Computed values

Within DFT (r2SCAN), interstitial N near the interface of HfO2/SiO2 on Si(001) (model 2) (0.3 Å into the amorphous SiO2 from interface 3, the second interface of SiO2 with HfO2, bonded to 1 Hf + 1 O + 1 Si at charge 0, bonded to 1 O + 2 Si at charge -1, Fermi level at the VBM of Si, against N2 molecules) (remark: one site in one model; its depth differs with its charge; not checked against measurements) is found to have a formation energy (q = -1) of 2.83 eV.